Computed values

Calculations on a Zn atom (bonded to 4 O; 3.95 Å from the defect) at interstitial H (charge -1; as H on metal; nearest metals Ga at 1.6 Å, Zn at 1.8 Å, Ga at 2.9 Å, Ga at 3.2 Å and Zn at 3.2 Å) in amorphous Ga-Zn mixed oxide with a molar Ga-to-Zn ratio of 2:1 with HSE06 on r²SCAN geometries (remark: such values missed their lab check; a learned potential made the glass; usually not the lowest form at this charge) yield a ⁶⁷Zn quadrupolar coupling constant C_Q of -26.3 MHz.
Calculations on a Zn atom (neighbours O at 1.88, 2.01 and 2.02 Å; H at 1.63 Å; nearest metal Zn at 2.72 Å; 1.63 Å from the defect) at an O vacancy with one H 3.4 Å away (charge -1; as H on metal; the missing O was bonded to 1 Ga and 2 Zn; the metals nearest to the vacant site are Zn at 1.6 Å, Zn at 1.7 Å, Zn at 2.1 Å, Zn at 2.2 Å and Zn at 3.3 Å) in a-In–Ga–Zn–O with cation ratio In:Ga:Zn = 1:1:4 with LAK on r²SCAN geometries (remark: such values missed their lab check; a learned potential made the glass; it may ionize in a larger cell; metals trap two of the electrons, and in HSE06 such forms are almost never as stable as charge +1; includes a lasting rearrangement of the glass) yield a ⁶⁷Zn quadrupolar coupling constant C_Q of 18.2 MHz and an EFG asymmetry parameter η of 0.80.
Calculations on a Zn atom (bonded to 4 O at 1.89 to 1.95 Å) in a-In–Ga–Zn–O with cation ratio In:Ga:Zn = 3:2:1 (quenched sample no. 8, free of defects) with LAK on r²SCAN geometries (remark: such values missed their lab check; a learned potential made the glass) yield a ⁶⁷Zn quadrupolar coupling constant C_Q of 16.8 MHz.
With LAK on r²SCAN geometries, we obtain for a Zn atom (neighbours O at 1.99, 2.01 and 2.04 Å; H at 1.63 Å; nearest metal Zn at 3.16 Å; 1.63 Å from the defect) at interstitial H (charge -1; as H on metal; nearest metals Zn at 1.6 Å, In at 2.3 Å, In at 2.6 Å, Zn at 3.7 Å and Ga at 3.7 Å) in a-In–Ga–Zn–O with cation ratio In:Ga:Zn = 3:1:1 (remark: such values missed their lab check; a learned potential made the glass; usually not the lowest form at this charge; includes a lasting rearrangement of the glass; the sign means little, as η is near 1) a ⁶⁷Zn quadrupolar coupling constant C_Q of -12.1 MHz and an EFG asymmetry parameter η of 0.92.
With LAK on r²SCAN geometries, we obtain for a Zn atom (bonded to 4 O; 2.81 Å from the defect) at interstitial H (charge +1; as a hydroxyl; nearest metals Zn at 2.4 Å, Zn at 2.5 Å, Zn at 2.6 Å, Zn at 2.8 Å and Zn at 2.8 Å) in amorphous Ga-Zn oxide (Ga:Zn = 1:5) (remark: such values missed their lab check; a learned potential made the glass) a ⁶⁷Zn quadrupolar coupling constant C_Q of 11.7 MHz.
Calculations on a Zn atom (bonded to 4 O; 2.91 Å from the defect) at an O vacancy holding two H (charge 0; as two H on metals; the missing O was bonded to 2 In and 2 Zn; nearest metals Zn at 2.1 Å, Zn at 2.1 Å, In at 2.2 Å, In at 2.8 Å and Zn at 3.2 Å) in amorphous In-Zn mixed oxide with a molar In-to-Zn ratio of 1:5 with DFT-r2SCAN (remark: such values missed their lab check; a learned potential made the glass) yield a ⁶⁷Zn quadrupolar coupling constant C_Q of 15.0 MHz and an EFG asymmetry parameter η of 0.15.
With LAK on r²SCAN geometries, we obtain for a Zn atom (bonded to 4 O; 3.45 Å from the defect) at an O vacancy holding one H (charge +1; as H on metal; the missing O was bonded to 1 In and 2 Zn; nearest metals Zn at 1.7 Å, Zn at 1.9 Å, In at 2.2 Å, Zn at 3.3 Å and Zn at 3.5 Å) in amorphous In-Zn mixed oxide with a molar In-to-Zn ratio of 1:1 (remark: such values missed their lab check; a learned potential made the glass) a ⁶⁷Zn quadrupolar coupling constant C_Q of 26.4 MHz.
With LAK on r²SCAN geometries, we obtain for a Zn atom (bonded to 4 O; 2.90 Å from the defect) at interstitial H (charge +1; as a hydroxyl; nearest metals Zn at 2.4 Å, Ga at 2.5 Å, In at 2.7 Å, Zn at 2.8 Å and Zn at 2.9 Å) in amorphous In-Ga-Zn oxide (In:Ga:Zn = 1:2:1) (remark: such values missed their lab check; a learned potential made the glass) a ⁶⁷Zn quadrupolar coupling constant C_Q of -24.4 MHz.
Calculations on a Zn atom (bonded to 5 O; 2.46 Å from the defect) at interstitial H (charge -1; as a hydroxyl; nearest metals Zn at 2.2 Å, Ga at 2.5 Å, Zn at 2.5 Å, Zn at 2.7 Å and Ga at 3.0 Å) in amorphous Ga-Zn mixed oxide with a molar Ga-to-Zn ratio of 1:1 with LAK on r²SCAN geometries (remark: such values missed their lab check; a learned potential made the glass; metals trap two of the electrons) yield a ⁶⁷Zn quadrupolar coupling constant C_Q of 13.0 MHz.
Calculations on a Zn atom (bonded to 4 O at 1.89 to 2.06 Å) in a-In–Ga–Zn–O with cation ratio In:Ga:Zn = 1:3:6 (quenched sample no. 7, free of defects) with r²SCAN with semicore states (remark: such values missed their lab check; a learned potential made the glass) yield a ⁶⁷Zn quadrupolar coupling constant C_Q of 28.5 MHz.
With HSE06 on r²SCAN geometries, we obtain for a Zn atom (neighbours O at 1.92, 2.01 and 2.02 Å; H at 1.74 Å; nearest metal Zn at 2.60 Å; 1.74 Å from the defect) at an O vacancy holding one H (charge -1; as H on metal; the missing O was bonded to 1 Ga and 3 Zn; nearest metals Zn at 1.3 Å, Ga at 1.7 Å, Zn at 2.0 Å, Zn at 2.1 Å and Zn at 3.2 Å) in amorphous Ga-Zn oxide (Ga:Zn = 1:2) (remark: such values missed their lab check; a learned potential made the glass; it may ionize in a larger cell; metals trap two of the electrons, and in HSE06 such forms are almost never as stable as charge +1) a ⁶⁷Zn quadrupolar coupling constant C_Q of -18.3 MHz and an EFG asymmetry parameter η of 0.85.
Calculations on a Zn atom (neighbours O at 1.99, 1.99, 2.12 and 2.41 Å; H at 1.69 Å; nearest metal In at 2.97 Å; 1.69 Å from the defect) at interstitial H (charge -1; as H on metal; nearest metals Zn at 1.7 Å, Zn at 1.9 Å, In at 2.3 Å, Zn at 2.5 Å and Zn at 3.1 Å) in a-In–Ga–Zn–O with cation ratio In:Ga:Zn = 5:1:6 with DFT-r2SCAN (remark: such values missed their lab check; a learned potential made the glass; usually not the lowest form at this charge; includes a lasting rearrangement of the glass) yield a ⁶⁷Zn quadrupolar coupling constant C_Q of 21.9 MHz and an EFG asymmetry parameter η of 0.79.